1. a-InGaZnO4 model prepared by cooling at 270 K/ps, O atom (bonded to 3 In; 3.74 Å from the defect) at an O vacancy with one H 3.6 Å away (charge -1; as H on metal; the missing O was bonded to 2 In and 1 Ga; the metals nearest to the vacant site are Zn at 1.5 Å, In at 1.9 Å, Zn at 2.1 Å, Zn at 2.6 Å and Ga at 3.0 Å): DFT (r2SCAN) (remark: not checked against measurements; a learned potential made the glass; metals trap two of the electrons, and in HSE06 such forms are almost never as stable as charge +1; includes a lasting rearrangement of the glass; without the cell's charged background, about 0.2 eV higher per unit of positive charge; with the core hole its sign may differ) O 1s BE shift (initial state only) vs. mean O BE of the defect-free film -0.41 eV, ΔEB(O 1s, initial state) with respect to the same site in the defect-free cell 0.06 eV
2. reactant-side complex (gas-phase oxidative addition, Ru(CH2CHCH2)2 + H2O → RuH(CH2CHCH2)2(OH)), calculated as a singlet: ωB97M-V//ωB97X-D3(BJ) (remark: not checked against measurements) ΔH_298 with respect to the isolated reactants -57.9 kJ/mol
3. α-Al2O3 (R-3c, no. 167), beryllium incorporated on the aluminum sublattice, μ_tot(q = +2) = 3 μB, μ_tot(q = +1) = 2 μB: HISS + one-dimensional multiphonon theory with HSE06 coupling (remark: the spin is unsure; the carrier changes its orbital on the way; such values missed their lab check badly, and real capture can be far faster) hole-capture cross section of the +1 charge state at 300 K, direct multiphonon process 2.7e-18 cm²
4. near-interface V_As–F defect at Al2O3 on the cation-terminated In0.5Ga0.5As(001) surface, 2.0 Å into the In0.5Ga0.5As from interface 1, its upper cation-terminated (001) face against Al2O3: DFT (r2SCAN) (remark: one site in one model; one charge is only metastable; its depth differs with its charge; the same calculation in HSE06 missed its lab check) +1/0 CTL relative to the In0.5Ga0.5As VBM -0.22 eV
5. baddeleyite (ZrO2), beryllium incorporated on the zirconium sublattice, μ_tot(q = -1) = 1 μB, μ_tot(q = -2) = 0 μB: hybrid DFT (HSE06) (remark: it has rearranged away from the named sites; one charge is never the lowest (negative U); such barriers missed their lab check, and real ones can be far lower) classical e⁻ capture barrier (CCD curve crossing, q_initial = -1) 1.04 eV
6. non-crystalline ZrF4, reaction Zr* + 4 F* + 3 SiBr4(g) → Zr vacancy + ZrFBr3(g) + 3 SiFBr3(g) at a top Zr atom (originally bonded to 6 F), surface area of 1.39 nm² per cell: rev-vdW-DF2//r2SCAN+rVV10 (remark: r2SCAN+rVV10 missed its lab check on which materials etch; one site of one small amorphous model) energy of the overall reaction per atom removed 1.61 eV
7. bare W(110) surface, surface W atom (bonded to H and 10 W, and to C of the adsorbate; level with the adsorbate-free surface's top heavy atom; one of 5 alike) beside the adsorbed product of the step AlMe* → Al* + Me* (earlier: AlMe3 monomer dissociates at its bond to Me, then the fragment gives Me to the face), 0.88 nm⁻² coverage: PBEsol ΔSCF on r2SCAN+rVV10 geometries (remark: its lab check passed, but had no case like this; the product may have lower forms) W 4f7/2 BE (vs. EF, one-point calibration to experiment) 31.24 eV, W 4f7/2 CLS relative to the substrate component -0.15 eV
8. (2×1)-reconstructed Si0.5Ge0.5(100) with each dimer atom capped by a single Cl, C atom (in CH3In; bonded to 3 H and In) of reacted InMe3 (split into CH3ClIn (with Cl from the slab, on Si) and C2H6 (with no bond to the surface)), 0.82 nm⁻² coverage: r2SCAN ΔSCF on r2SCAN+rVV10 geometries (remark: its lab check passed, but had no case like this; one random arrangement of the alloy; other products may be lower) C 1s core-level binding energy (CLBE, from the surface's pre-adsorption vacuum level, aligned to one measured peak) 288.78 eV
9. (101) surface of low cristobalite (SiO2) carrying 2.4 Me3SiO and 2.4 OH groups per nm², band of the bend of OH bonded to Si (mixed with the Si-O stretch of OH bonded to Si; motion of the slab's own bonds; one mode per cell) at the reacting site before the step O-H* + SiMe3(NMe2) → O-SiMe3* + HNMe2, in-plane cell area of 1.6 nm²: r2SCAN+rVV10 (remark: one of several forms of this termination; less sure, as it couples to atoms that were held) assigned motion's contribution to the vibrational band 69 %
10. a (110) superlattice of rock-salt MgO and ZnO, 2 and 1 cation planes in turn, stress-free, space group Immm, pseudocubic axes a ≤ b, single domain at 0 K and fixed strain: DFT-PBEsol (remark: not checked against measurements; r2SCAN+rVV10 misses the rise in permittivity seen in real (Be,Mg)O films) smallest eigenvalue of the static dielectric tensor 13.2, median eigenvalue of the static permittivity tensor εs 13.7, largest principal component of the total (electronic + ionic) static dielectric tensor 14.9
11. amorphous HfO2 bearing 6.7 OH groups per square nanometer, surface O atom (bonded to H and Hf, and to Si of the adsorbate; accepting an H bond from O; level with the adsorbate-free surface's top heavy atom) beside intact adsorbed SiF2, 0.84 nm⁻² coverage: r2SCAN on r2SCAN+rVV10 geometries (remark: one small patch, and a learned potential made the glass) ground-state partial charge on O from Bader analysis -1.46 e, atoms-in-molecules (AIM) charge on O with the core vacancy present and its charge counted -0.93 e
12. Ti(OiPr)4 adsorbed on bare MgO(100), coverage 0.57 per nm², intact: HSE06-D3//r2SCAN+rVV10 (remark: not checked against measurements) E_ads (negative for stable adsorption) -3.03 eV
13. gaseous WOCl4(thf), name: tetrachlorooxo(tetrahydrofuran)tungsten: ωB97M-V without VV10//ωB97X-D3(BJ) dipole moment 5.68 D
14. Mg-substituted AlSb (F-43m, 3.12% Mg occupancy on the Al site, 5.4×10²⁰ cm⁻³), without spin-orbit coupling, r2SCAN+rVV10 cell size and shape kept as before doping, periodically spaced neutral dopants: LAK on r2SCAN geometries (remark: the same calculation in HSE06 missed its lab check) calculated ΔEg (undoped host, same hole density, jellium background) 0.014 eV, optical effective mass m*_opt of the dopant-free host with as many holes and a uniform neutralizing background 0.422 mₑ, unscreened plasma frequency ħω_p (undoped host, same hole density, compensating jellium) 1.32 eV
15. amorphous InGaZnO_x (In/Ga/Zn molar ratio 3/2/1), O atom (bonded to 3 In; 2.82 Å from the defect) at an O vacancy holding one H (charge -1; as H on metal; the missing O was bonded to 4 In; nearest metals In at 1.9 Å, In at 2.1 Å, In at 2.4 Å, In at 2.9 Å and Ga at 3.5 Å): DFT (r2SCAN) (remark: not checked against measurements; a learned potential made the glass; it may ionize in a larger cell; metals trap two of the electrons, and in HSE06 such forms are almost never as stable as charge +1; without the cell's charged background, about 0.2 eV higher per unit of positive charge; with the core hole its sign may differ) O 1s BE shift (initial state only) vs. mean O BE of the defect-free film -0.32 eV, ΔEB(O 1s, initial state) with respect to the same site in the defect-free cell 0.09 eV
16. F on O's site in amorphous In-Ga-Zn oxide (In:Ga:Zn = 1:3:2), at an O site originally bonded to Ga at 1.89 Å, Zn at 1.99 Å, Zn at 1.99 Å, Zn at 2.00 Å: DFT (r2SCAN) (remark: a learned potential made the glass; not checked against measurements; one site in one model; one of its charges may have a lower form; the ion has left its site, so it's more like an interstitial near a neutral vacancy; includes a lasting rearrangement of the glass) E_CBM - E(+1/-1) -0.92 eV
17. reaction Rh(acac)(cod)* → Rh(cyclo[CCH2CH2CHCHCH2CH2CH])(acac)* + H* on Rh(211) precovered with 1.1 acac per nm², 1.78 nm² cell, acac: acetylacetonate, cod: 1,5-cyclooctadiene: optB88-vdW//rev-vdW-DF2 (remark: the same calculation in rev-vdW-DF2 missed its lab check on clean surfaces' barriers) ETS − EIS, with the adsorbed reactant as initial state 0.30 eV, saddle-point energy with respect to the gaseous reactant -3.26 eV
18. amorphous InGaZnO_x (In/Ga/Zn molar ratio 1/2/1), Zn atom (with a share of the trapped electrons; neighbours O at 1.94, 2.09 and 2.33 Å; nearest metal Ga at 2.49 Å; 1.63 Å from the defect) at an O vacancy (charge 0; the missing O was bonded to 2 Ga and 1 Zn; nearest metals Zn at 1.6 Å, Ga at 1.7 Å, Ga at 2.3 Å, Ga at 2.8 Å and Zn at 3.7 Å): HSE06 ΔSCF on r2SCAN geometries (remark: not checked against measurements; a learned potential made the glass) ΔBE(Zn 2p) relative to the Zn mean in the defect-free film -0.18 eV
19. combined attack of H3PO4(aq) and H3O⁺(aq) that cleaves the Si–N bond in silicon nitride modeled as the cluster Si(NHSiH3)(NH2)2-NH2, associative route in 1 M pre-associated etchant with 3 extra explicit solvent waters: B3LYP-D4/C-PCM (remark: this method missed its lab check; ωB97M-V's Si-N barriers are far below those from measured etch rates) free energy rise between the two structures that determine the ωB97M-V barrier (25 °C) 39.9 kJ/mol
20. GaAlAs2 (P-4m2) with C on 3.12% of the Ga sites (3.4×10²⁰ cm⁻³), ordered alloy, periodic array of neutral dopants, at the undoped r2SCAN lattice, no spin-orbit coupling: LAK on r2SCAN geometries (remark: not checked against measurements) calculated average position of the spin-minority impurity-derived gap band with respect to the valence band top 1.40 eV, calculated bottom of the in-gap minority-spin impurity band, measured from the valence band maximum 1.00 eV, calculated energy from the top of the valence band to the top of the minority-spin impurity band within the bandgap 1.51 eV, electron filling of the in-gap impurity band (minority spin) 22 %, percentage carbon character of the dopant-induced in-gap band in the minority spin channel 20 %, contribution from the neighbours of C to the impurity band in the band gap (minority spin) 34 %
21. amorphous Ga-Zn-O with Ga:Zn = 1:1, O atom (bonded to 1 Ga and 2 Zn at 1.78 to 1.92 Å), quenched sample no. 4, free of defects: r2SCAN with semicore states (remark: such values missed their lab check; a learned potential made the glass; the sign means little, as η is near 1) ¹⁷O quadrupolar coupling constant C_Q 3.80 MHz
22. Pt(CH2CHCH2)2 adsorbed on Si-terminated PtSi(011) (axes b < a < c) precovered with 2.5 H per nm², 1.58 nm² cell: rev-vdW-DF2 net Bader charge of the adsorbate -1.37 e, Δφ on adsorption -0.79 eV, highest adsorbate normal-mode frequency (harmonic approximation) 3113 cm⁻¹
23. tetragonal Ti2CN (I4_1/amd, no. 141), tin incorporated on the carbon sublattice, atomically ordered alloy: DFT (r2SCAN) Sn Bader charge -0.61 e, μ(Sn) 0 μ_B, defect relaxation volume 19.5 Å³, d_min(Sn-Ti) 2.40 Å, d_min(Sn-C) 3.05 Å, d_min(Sn-N) 3.05 Å
24. reactant complex (RC) of MoO2F2 + HN(CH3)2 → MoO2(N(CH3)2)F + HF, a gas-phase protolysis, calculated as a singlet: PBE0-D3(BJ)//ωB97X-D3(BJ) (remark: not checked against measurements) ΔH_298 with respect to the isolated reactants -107.5 kJ/mol
25. hexagonal Ti5Si3 (P6_3/mcm, no. 193), migration of the argon interstitial: RPBE on rescaled r2SCAN geometries (remark: not checked against measurements) migration energy Em along [001] excluding zero-point energy 1.88 eV, migration energy Em along [001] including r2SCAN ZPE 1.88 eV
26. surface reaction CH2CCH(CH2)O(ads) + O(ads) → CH2CH(O)CCH(ads) + OH(ads) on Ir(100): RPBE//rev-vdW-DF2 activation barrier from reactants adsorbed at infinite separation 0.89 eV
27. 4H-SiC (P6_3mc, no. 186), molybdenum incorporated on the silicon sublattice, 4H polytype, charge -1, spin 3/2, on the quasi-cubic site of Si, about Cs symmetry, nucleus: Si with 4 C at 1.85 to 1.92 Å, 3.12 Å from the atom with the most spin: r2SCAN on HSE06 geometries (remark: the isotropic part lacks core polarization) isotropic part of the ²⁹Si hyperfine tensor -17.2 MHz, b(²⁹Si) (A∥ = a + 2b) -0.73 MHz
28. Co substituting for Cu at the coincidence interface of Al-terminated θ-CuAl2(001) with O-terminated α-quartz SiO2(0001), one solute atom per 1.08 nm², matched at 3:5 surface cells, rotated by 15°, SiO2 strained by 3.5% and -0.4%: DFT (r2SCAN) (remark: not checked against measurements; an idealized interface, with no sites tried inside the SiO2; the partner has distorted; the conductor would break within itself first; the fracture surfaces are metastable; the bare oxygen-rich face may have a lower form) free-surface segregation energy from a substitutional site in bulk CuAl2 (negative if bound), solute on the CuAl2 fracture surface -0.18 eV
29. RuO2 (P42/mnm), C trapped at a vacancy of O, C next to 3 Ru: PBEsol on rescaled r2SCAN geometries (remark: not checked against measurements; run without spin, though r2SCAN would give the crystal moments) binding energy of interstitial carbon to the vacancy excluding ZPE (positive for attraction) 3.08 eV, C–vacancy binding energy (relative to interstitial C, positive for attraction, with r2SCAN ZPE correction) 3.16 eV
30. cubic Mo (Im-3m, no. 229), atomic sulfur adsorbed on the (110) surface, unreconstructed vicinal (5 4 -1) surface, steps along [1-11], terrace width 11.5 Å, one S per 8.1 Å of step length, S at a step site, bound to 2 step-edge Mo: DFT-PBEsol vertical distance above the unrelaxed step edge 1.53 Å, in-plane offset Δx from the unrelaxed step edge in the step-down direction 0.85 Å, d_min(S-Mo) 2.30 Å
31. cubic BN (F-43m, no. 216), PKA on the B sublattice, struck atom bonded to 4 N, 27.1 eV transferred, single event, 184 atoms per cell, 0 K, initial momentum ~3° off [110] and 38° off the direction to a bonded atom, B lying 2.5 Å downrange at a lateral offset of 0.1 Å: HSE06 on r2SCAN geometries (remark: not checked against measurements) excess potential energy ΔE_pot over the pristine lattice at the trajectory's highest-energy snapshot 22.63 eV
32. amorphous Ga-Zn-O with Ga:Zn = 2:1, Zn atom (bonded to 4 O; 3.63 Å from the defect) at an O vacancy holding one H (charge +1; as H on metal; the missing O was bonded to 2 Ga and 1 Zn; nearest metals Ga at 1.8 Å, Zn at 2.1 Å, Ga at 2.7 Å, Ga at 3.6 Å and Ga at 3.6 Å): HSE06 on r2SCAN geometries (remark: such values missed their lab check; a learned potential made the glass) ⁶⁷Zn quadrupolar coupling constant C_Q 8.6 MHz